Calculations on Sc substituting for Zr in Zr2AgS4 (I41/amd) (1 in 8) with AM05 yield a DOS within ~0.4 eV of E_F of 0.346 states/eV per atom.
Calculations on the neutral Sc(Y) defect (site 3 of 3) in Y3Sc5N8 (P2/m) (32-atom supercell, referenced to the pure elements) with mBEEF (remark: doubtful: it includes the strain energy of another functional's geometry) yield a defect formation energy of -0.5 eV.
With r2SCAN meta-GGA, we obtain for the (10-10) surface of Y3PtAu2In3 (P-62m) (19.9 Å film) a nearest-neighbor distance averaged over all atoms of 2.878 angstrom, a film thickness measured between the outermost atomic centers of 18.39 angstrom and a shortest interatomic distance of 2.760 angstrom.
With r2SCAN meta-GGA, we obtain for Sc3RuGa2Al3 (10-10) (P-62m) (film thickness 22.9 Å) a DOS within ~0.2 eV of E_F of 0.572 states/eV per atom.